Simulation summary

* intermetallic Fe2Co2Pd3 (R3m): PBEsol a-axis lattice constant 2.668 angstrom, unit cell dimension c 43.42 angstrom, mass per unit volume 10.21 g/cm3, mean NN distance 2.485 angstrom